Simulation summary

ordered In0.625Al0.375Sb (Pm), neutral Sb vacancy (site 5 of 8), vs. pure elements, 32 atoms/cell / MS-PBEl (remark: doubtful: it includes the strain energy of another functional's geometry) / E_f 2.26 eV
nickel gold arsenide NiAu3As8 (R-3), neutral Au vacancy, vs. pure elements, 24 atoms/cell / HSE06 (remark: doubtful: it includes the strain energy of another functional's geometry) / E_f 1.39 eV
In3Al3PAs5 (R3), neutral In vacancy, vs. pure elements, 24 atoms/cell / MACE-MPA-0 (machine-learned potential) / E_f 2.93 eV
WPt14Pd (P4/mmm), neutral Pt vacancy (site 4 of 5), 32-atom cell, from the pure elements / PET-OMat-S (machine-learned potential) / E_f 1.04 eV
ordered AlAs0.875Sb0.125 (Cm), neutral As vacancy (site 1 of 7), vs. pure elements, 48 atoms/cell / HSE06 (remark: doubtful: it includes the strain energy of another functional's geometry) / E_f 4.47 eV
SnGeSeTe (P3m1), neutral Ge-on-Te antisite defect (site 2 of 3), vs. pure elements, 48 atoms/cell / HSE06 (remark: doubtful: it includes the strain energy of another functional's geometry) / E_f 1.90 eV
ordered AlAs0.25Sb0.75 (I-42m), neutral Sb vacancy (site 3 of 3), vs. pure elements, 32 atoms/cell / r²SCAN+rVV10 / E_f 4.00 eV
MnAgZn intermetallic (P4/nmm), neutral Zn vacancy, vs. pure elements, 24 atoms/cell / PET-OMat-S (machine-learned potential) / E_f 1.34 eV
barium nickel ruthenium germanide BaNiRuGe2 (I-4m2), neutral Ru-on-Ni antisite defect, vs. pure elements, 25 atoms/cell / AM05 (remark: doubtful: it includes the strain energy of another functional's geometry) / E_f 0.30 eV
Ca4Sn3GeN8 (R-3m), neutral N vacancy (next to 3 Ca, 1 Ge and 2 Sn), 32-atom cell, from the pure elements / HSE06 (remark: doubtful: it includes the strain energy of another functional's geometry) / E_f 2.52 eV
magnesium rhodium nickel carbide MgRh2NiC (P4/mmm), neutral Rh vacancy, vs. pure elements, 30 atoms/cell / PBEsol / E_f 1.60 eV
alpha-CaB2H8 (Fddd), neutral B vacancy, vs. pure elements, 44 atoms/cell / HSE06 (remark: doubtful: it includes the strain energy of another functional's geometry) / E_f 3.20 eV
Y2RhPd intermetallic (P4/mmm), neutral Pd vacancy, vs. pure elements, 32 atoms/cell / HSE06 (remark: doubtful: it includes the strain energy of another functional's geometry) / E_f 2.11 eV
ZrWMo2S8 (P3m1), neutral S vacancy (site 8 of 8), 36-atom cell, from the pure elements / HSE06 (remark: doubtful: it includes the strain energy of another functional's geometry) / E_f 2.40 eV
Ga5AlP2As4 (P3m1), neutral P interstitial, vs. pure elements, 36 atoms/cell / r²SCAN+D3(BJ)-ATM / E_f 3.02 eV
Ba2SrAg6 intermetallic (P-31m), neutral C interstitial, vs. pure elements, 27 atoms/cell / optB88-vdW (remark: doubtful: it includes the strain energy of another functional's geometry) / E_f 3.29 eV
titanium manganese oxide TiMnO4 (Cccm), neutral O vacancy (next to 1 Mn and 2 Ti), vs. pure elements, 36 atoms/cell / HSE06 (remark: doubtful: it includes the strain energy of another functional's geometry) / E_f 2.90 eV
HfIrIn intermetallic (P-62m), neutral Ir-on-In antisite defect, vs. pure elements, 27 atoms/cell / PBEsol / E_f 0.71 eV
barium platinum copper antimonide Ba2PtCuSb2 (P-6m2), neutral C interstitial, vs. pure elements, 24 atoms/cell / r²SCAN+SOC (remark: doubtful: it includes the strain energy of another functional's geometry) / E_f 3.14 eV
ordered AlP0.8Sb0.2 (Cm), neutral Al vacancy (site 3 of 5), vs. pure elements, 50 atoms/cell / mBEEF (remark: doubtful: it includes the strain energy of another functional's geometry) / E_f 3.68 eV
Pt3Au2 intermetallic (P-3m1), neutral C interstitial, gold-rich, 35 atoms/cell / PBEsol (remark: doubtful) / E_f 0.88 eV
indium gallium phosphide InGa5P6 (Pmm2), neutral P vacancy (site 1 of 4), vs. pure elements, 24 atoms/cell / r2SCAN / E_f 3.89 eV
CaSc2Cu9 intermetallic (C2/m), neutral Sc vacancy, vs. pure elements, 36 atoms/cell / PBEsol / E_f 1.99 eV
Cd5Zn2Se3Te4 (R3m), neutral Zn vacancy (next to 1 Se and 3 Te), vs. pure elements, 42 atoms/cell / N12 (remark: doubtful: it includes the strain energy of another functional's geometry) / E_f 2.63 eV
Hf2Sn2S5Se3 (Pm), neutral Se vacancy (site 3 of 3), vs. pure elements, 24 atoms/cell / mBEEF (remark: doubtful: it includes the strain energy of another functional's geometry) / E_f 3.58 eV
yttrium scandium nitride YScN2 (P2/m), neutral N vacancy (site 2 of 4), vs. pure elements, 24 atoms/cell / HSE06 (remark: doubtful: it includes the strain energy of another functional's geometry) / E_f 3.44 eV
Sc4PdNi2Cu intermetallic (R-3m), neutral Cu-on-Sc antisite defect (next to 3 Cu, 4 Ni and 1 Pd), vs. pure elements, 32 atoms/cell / LDA (remark: doubtful: it includes the strain energy of another functional's geometry) / E_f 1.63 eV
magnesium vanadium iodide MgVI4, neutral I vacancy (next to 2 Mg and 1 V) in a sheet, vs. pure elements, 36 atoms/cell / HSE06 / E_f 3.34 eV
Zr2Cu2Ga3 intermetallic (P21/m), neutral Ga-on-Zr antisite defect (9-fold site), vs. pure elements, 28 atoms/cell / optB88-vdW (remark: doubtful: it includes the strain energy of another functional's geometry) / E_f 2.79 eV
Sc4Ga2CN (P-3m1), neutral Ga-on-Sc antisite defect (next to 3 C), vs. pure elements, 32 atoms/cell / SevenNet-l3i5 (machine-learned potential) / E_f 1.54 eV
Y2Pt3AuAl4 (P-4m2), neutral Au-on-Y antisite, 30-atom cell, from the pure elements / vdW-DF2 (remark: doubtful: it includes the strain energy of another functional's geometry) / E_f 2.31 eV
Mg8Au3Bi2 intermetallic (Cmmm), neutral Mg vacancy (11-fold site), vs. pure elements, 26 atoms/cell / r²SCAN+rVV10 / E_f 1.39 eV